DFT results

With r2SCAN, we obtain for the 193Ir Mössbauer spectrum of IrCu2Zn8 (space group Immm) an isomer shift against Ir metal (Ir) of -0.71 mm/s.
With r²SCAN+U+rVV10, we obtain for Co2PoO3Cl2 (space group P21/m) a hole mass (along b) of 1.2 m_e, a hole mass (along c) of 5.3 m_e and a hole mass (normal to the bc plane) of 38 m_e.
With r²SCAN shifted to the HSE06 gap, we obtain for AcZn2PN4 (space group I-42m) an onset of direct absorption at 1 per μm of 3.43 eV, a calculated onset above band gap of 0.74 eV, an onset of direct absorption at 10 per μm of 4.51 eV, a direct absorption at 589 nm of 0.00 per μm and an efficiency of an ideal solar cell 0.5 μm thick by direct absorption of 1.4 %.
Calculations on orthorhombic ErBiGeO5 (space group Pbca, No. 61) with r²SCAN shifted to the HSE06 gap yield a refractive index at long wavelengths of 2.01, an electronic permittivity of 4.03, a refractive index at 589 nm of 2.05, a birefringence at long wavelengths of 0.012, a birefringence at 589 nm of 0.014 and a Abbe number of 32.
Calculations on monoclinic FrAl2F7 (space group P2/m, No. 10) with r2SCAN yield a field gradient Vzz (Fr) of -27.4 ×10²¹ V/m², a field gradient's asymmetry (Fr) of 0.25, a field gradient Vzz (Al) of -1.90 ×10²¹ V/m², a field gradient's asymmetry (Al) of 0.27, a quadrupole coupling size (Al) of 6.73 MHz and a highest NQR line (Al) of 1.99 MHz.
With r2SCAN, we obtain for tetragonal CuGaAl (space group P4_2/mmc, No. 131) a states at the Fermi level of 0.28 per eV per atom.
Calculations on tetragonal LaAg2PuO2Se2 (space group P4mm, No. 99) with r²SCAN shifted to the HSE06 gap yield a refractive index at 589 nm (across c) of 2.82 and a refractive index at 589 nm (along c) of 2.83.
Calculations on tetragonal Ba2Ca2BiSbSe (space group I4mm, No. 107) with r²SCAN+rVV10 yield a nearest neighbours (Ca–Se) of 2.68 Å, a nearest neighbours (Ba–Se) of 3.20 Å, a nearest neighbours (Ca–Sb) of 3.49 Å and a nearest neighbours (Ca–Bi) of 3.56 Å.